First-principles data

HSE06 predicts that Ni3PtFe3Mn [Cm, no. 8] (remark: not the ground state) has an average DOS within approximately ±0.2 eV of the Fermi level of 0.358 states/eV per atom, a spin polarisation near the Fermi level of -45.51 % and a maximum site-projected spin moment of 3.869 μB.
PET-MAD-S 1.6 (machine-learned potential) predicts that Ge5SiC4 [Cm] has a lowest zone-center optical phonon frequency (negative if imaginary) of 18.03 cm-1.
SevenNet-0 (machine-learned potential) gives Ga7N2P2As3 [Cm, no. 8] a formation enthalpy of -0.2 eV per atom.
r2SCAN predicts that HfTlAg3S4 [P-43m, no. 215] has a bulk modulus B of 37 GPa.